| Formula | Space group | Case | Method | Remark | Result |
|---|---|---|---|---|---|
| MoPtSi | I4mm | constrained to the MoGeSi lattice | WC | - | density of states within about 0.2 eV of the Fermi level 0.851 states/eV per atom; mean Fermi velocity 3.933 10⁵ m/s |
| Cu3Au-type NbIr3 | - | - | PBEsol | - | density of states within about 0.2 eV of the Fermi level 0.402 states/eV per atom; mean Fermi velocity 5.910 10⁵ m/s |
| MoO2Se | P4/mmm | - | PBEsol | doubtful | density of states within about 0.2 eV of the Fermi level 0.187 states/eV per atom; mean Fermi velocity 4.676 10⁵ m/s |
| Li4Mg | C2/m | under biaxial strain of -3% in the (001) plane | PBEsol | - | density of states within about 0.2 eV of the Fermi level 0.486 states/eV per atom; energy relative to the unstrained cell 4.391 meV/atom; mean in-plane stress, positive in tension -0.920 GPa |
| LaRhGe3 | I4mm | - | LDA | - | density of states within about 0.2 eV of the Fermi level 0.314 states/eV per atom |
| MnP-type palladium monosilicide | Pnma | under biaxial strain of -1.5% in the (001) plane | PBE | - | density of states within about 0.2 eV of the Fermi level 0.276 states/eV per atom; energy relative to the unstrained cell 4.663 meV/atom; mean in-plane stress, positive in tension -3.301 GPa |
| VNbO4 | I-4m2 | under biaxial strain of +0.5% in the (001) plane | PBEsol | - | density of states within about 0.2 eV of the Fermi level 0.606 states/eV per atom; spin polarisation near the Fermi level 90.31 %; largest spin moment on one atom 1.641 μB; energy relative to the unstrained cell 0.731 meV/atom; mean in-plane stress, positive in tension 1.264 GPa |
| AuSb4 | C2/c | - | PBEsol | - | density of states within about 0.2 eV of the Fermi level 0.449 states/eV per atom |
| W2MoTiSi5 | Cm | - | LAK | doubtful: the average over energy may be far from the value at the Fermi level itself, and can even change the other way | density of states within about 0.2 eV of the Fermi level 0.106 states/eV per atom |
| AgAlOSe | Pmm2 | - | LDA | - | density of states within about 0.2 eV of the Fermi level 0.127 states/eV per atom |
| ordered Cd0.1Zn0.9 | Amm2 | under biaxial strain of -0.75% in the (001) plane | r2SCAN | doubtful: the k-mesh, or the interpolation on it, may be too coarse | density of states within about 0.2 eV of the Fermi level 0.211 states/eV per atom |
| ordered NiGe0.5Si0.5 | Pmc21 | under biaxial strain of -3% in the (001) plane | PBEsol | - | density of states within about 0.2 eV of the Fermi level 0.253 states/eV per atom |